DFT results

Compound & Symmetry & Theory & Remark & Formation energy [eV/atom] \\
\hline
LaO6RuSr2 & R-3, no. 148 & SevenNet-l3i5 (machine-learned potential) & - & -2.36 \\
hexagonal CdAs & No. 194 & PET-MAD-S 1.6 (machine-learned potential) & doubtful: it relaxed to a cell whose proportions differ from the given one's by over 8% & 0.11 \\
Zn2TiSiO6 & R3 & MACE-MPA-0 (machine-learned potential) & - & -2.34 \\
GeSi2O6 & C222 & r2SCAN+D3(BJ) & doubtful: it includes the strain energy of another functional's geometry & -2.50 \\